First-principles data

the reaction Mo(CH2CHCH2)Cp(CO)2* → Mo(cyclo[CCHCHCHCH])(CH2CHCH2)(CO)2* + H* on Mo(110) precovered with 1.7 CH2CHCH2 per nm² (slab area 1.75 × 10⁻¹⁴ cm² per cell) was studied in harmonic transition-state theory on rev-vdW-DF2 (remark: this method missed its lab check on clean surfaces' barriers; may be too fast, as any rise to the separated fragments isn't counted), where its log10 of the reactive sticking coefficient at 300 °C, neglecting site blocking by the layer equals 0.0.